First-principles data

UOs2Si2 in I4/mmm by DFT-r2SCAN => absolute local spin moment on U including SOC 1.94 μ_B